Calculated properties

compound, space group, system, lab value, functional, incompressibility [GPa]
MnFe6In4AlO18, Pnnm, -, -, r2SCAN+U+rVV10, 193
iron beryllium boride Fe₂Be₁₅B₂, "R-3m, #166", -, -, r2SCAN, 160
gallium titanium nitride GaTi₈N₄, "I4/m, #87", -, -, r2SCAN, 181
calcium molybdenum oxide Ca₃MoO₅, "Cmcm, #63", -, -, r2SCAN+U, 118
Na2HgSn, Cmcm, -, -, r2SCAN+rVV10, 21
niobium chromium carbide NbCrC, "P4/nmm, #129", -, -, r2SCAN, 177
BaGa2GeSiO8, C2/c, no spin, -, r2SCAN, 80
strontium lanthanum iron oxide SrLaFe₃O₇, "P2₁, #4", -, -, r2SCAN+U, 95
lithium scandium oxide LiScO₂, "R-3m, #166", -, -, r2SCAN, 117
MgFeInO4, R3m, -, -, r2SCAN+U, 164
K₄CdAsP, "P2₁/m, #11", -, -, r2SCAN, 17
corundum-type Rh₂O₃, -, -, -, r2SCAN, 251
intermetallic Fe₇Al, "Pm-3, #200", -, -, r2SCAN, 154
Ag₂CdSiSeS₃, "Cm, #8", -, -, r2SCAN, 59
Pd₆GeSb₂, "P-62m, #189", -, -, r2SCAN, 141
AlPO₄, "P2₁/c, #14", -, "AlPO4 (berlinite, P3121): bulk modulus = 29.3 GPa (298 K, adiabatic, constant electric field)", r2SCAN, 56
Li₅AsO, "Pnma, #62", -, -, r2SCAN, 44
ZrTi₂NbVN₅, "R3m, #160", nonmagnetic calculation, -, r2SCAN, 292
LiNiAl2O4, C2/m, -, -, r2SCAN+U, 162
CsCl-type SrTe, "Pm-3m, #221", -, SrTe (Fm-3m): bulk modulus = 40 GPa, r2SCAN+rVV10, 40
Co2ZrAl, Fm-3m, -, -, r2SCAN, 150
manganese beryllium boride Mn₅BeB₂, "I4/mcm, #140", -, -, r2SCAN, 158
La5Cu4GaAl15, I4, -, -, r2SCAN, 84
SbAs, "C2/m, #12", -, -, r2SCAN+D4, 25
YCr2Fe2Al8, Fmmm, -, -, r2SCAN, 104
ordered Sb₂Se₀.₇₅S₂.₂₅, "P-1, #2", -, -, r2SCAN+rVV10, 29
iron arsenide Fe₇As₁₇, "C2/m, #12", -, -, r2SCAN, 108
intermetallic MnZn₂, "I4/mmm, #139", -, -, r2SCAN, 99
intermetallic YCo, "R-3m, #166", -, -, r2SCAN, 59
cadmium gallium bismuth selenide CdGa₂Bi₂Se, "P6₃mc, #186", -, -, r2SCAN+rVV10, 47
NaSc3Ti5V6N15, C2, -, -, r2SCAN, 241
Li4Hf2TiS6, P21/m, -, -, r2SCAN, 64